Calculations on tetragonal Al2CO (I-42d, No. 122) with GGA-PBEsol yield a direction-averaged hole mass m_h (harmonic mean) of 1.279 m_e, a Voigt–Reuss–Hill shear modulus of 77.74 GPa, a Hill-averaged Young's modulus of 200.6 GPa, an elastic modulus C11 of 196.9 GPa and an elastic modulus C12 of 147.6 GPa. With DFT-LDA, we obtain for MgAg5 (P-62m) a density of states within about 0.2 eV of the Fermi energy of 0.272 states/eV per atom.